{"compound": "MoF5 (molybdenum(V) fluoride)", "space_group": "C2/m", "method": "r2SCAN+U+rVV10", "dE_g/dP [meV/GPa]": -43.9, "computed volume deformation potential of the band gap aV [eV]": 0.75, "computed hydrostatic deformation potential of the lowest direct gap (dE/d ln V) [eV]": 0.76, "relative change in magnetic moment per unit volumetric strain, (dM/M)/(dV/V)": 0.02, "bulk modulus [GPa]": 17.2}